We ran hybrid DFT (HSE06) on Al2 In4 N8 Sc1 Y1 (space group Fmm2, orthorhombic) (remark: doubtful: it includes the strain energy of another functional's geometry) and found that its energy of mixing from ScIn2AlN4 and YIn2AlN4 in the Pmm2 structure is 2.677 meV/atom.